First-principles data

- Pb1 S2 Sn4 Te3 in I4mm, tetragonal: PET-MAD-S 1.6 (machine-learned potential) lowest optical phonon at the zone centre (negative if imaginary) -117.1 cm⁻¹
- palladium: DFT-PBEsol lattice constant a 3.875 Å, density 12.15 g/cm³, mean distance to the nearest neighbour 2.740 Å, shortest distance from Pd to its first shell of neighbours 2.740 Å, longest distance from Pd to its first shell of neighbours 2.740 Å; vs measured: a = 3.89 Å (fcc, 298 K), density = 12 g/cm³ (near STP)